Calculated properties

With r2SCAN with semicore states, we obtain for a Ga atom (bonded to 4 O at 1.84 to 1.90 Å) in amorphous indium gallium zinc oxide with an atomic ratio of In:Ga:Zn = 1:4:1 (defect-free, quenched sample 1) (remark: such values missed their lab check; a learned potential made the glass; the sign means little, as η is near 1) a ⁷¹Ga quadrupole coupling constant (C_Q) of -16.8 MHz. Calculations on Ga at the Hf position in monoclinic HfZrO4 in Pc, no. 7 (polar orthorhombic phase, Hf and Zr in alternate (001) planes, charge -2, spin 1/2, about C1 symmetry, nucleus: O with 2 Zr at 2.06 to 2.16 Å and 1 Hf at 2.09 Å, 2.67 Å from the atom with the most spin) with DD-PBE0 on HSE06 geometries (remark: this charge is never the stable one) yield a ¹⁷O isotropic hyperfine coupling constant of -35.2 MHz, an anisotropic ¹⁷O hyperfine coupling constant b (A∥ = a + 2b) of -3.51 MHz and a N↑ − N↓ in the atom's Voronoi cell of 0.044 electrons. With ωB97M-V//ωB97X-D3(BJ), we obtain for Br atom loss from gaseous HfOBr2 to form HfOBr (remark: not checked against measurements) a BDE(0 K) of 4.33 eV. With scalar-relativistic Hartree-Fock, we obtain for an isolated system of one neutral rhodium atom and one neutral osmium atom (lowest electronic state found, spin-unrestricted) (remark: unlike r2SCAN's) a number of excess majority-spin electrons at a distance of 0.8 Å of 5, a number of excess majority-spin electrons at a distance of 0.9 Å of 5 and a number of excess majority-spin electrons at a distance of 1.8 Å of 3.